ordered RbVBr1.5Cl1.5 (Pm) | DFT-r2SCAN (remark: not the ground state) | angle β between the conventional lattice vectors a and c 119.3 degrees